monoclinic ZrO2, complex formed by a H interstitial and N on the O site (H_i–N_O), charge +2, on the O site with 3 Zr at 2.05 to 2.16 Å by r2SCAN (remark: such values missed their lab check, which had only other elements) -> initial-state contribution to the Zr 3d XPS binding-energy shift from the pristine crystal, averaged over 2 atoms 2.4 Å from the defect centre 0.30 eV, Zr 3d initial-state CLS (binding-energy scale, perfect-crystal reference) of one atom at a distance of 2.8 Å from the defect centre 0.52 eV, Zr 3d initial-state CLS (binding-energy scale, perfect-crystal reference) of one atom at a distance of 3.2 Å from the defect centre 0.42 eV, Zr 3d initial-state CLS (binding-energy scale, perfect-crystal reference) of one atom at a distance of 3.3 Å from the defect centre 0.28 eV, Zr 3d initial-state CLS (binding-energy scale, perfect-crystal reference) of one atom at a distance of 3.6 Å from the defect centre 0.48 eV